| crystal | theory | remark | log10[k∞(200 °C)/s⁻¹] | log10[k∞(300 °C)/s⁻¹] | log10[k∞(400 °C)/s⁻¹] |
|---|---|---|---|---|---|
| gas-phase reaction GeMe3(StBu) → GeMe3(SH) + Me2C=CH2 | transition-state theory on CCSD(T)//PBE0-D3(BJ) | not checked against measurements | -13.1 | -8.4 | -5.0 |
| gas-phase reaction Mo(NEt2)5 → Mo(NHEt)(NEt2)4 + C2H4 | transition-state theory on ωB97M-V//PBE0-D3(BJ) | not checked against measurements | -15.9 | -10.7 | -7.1 |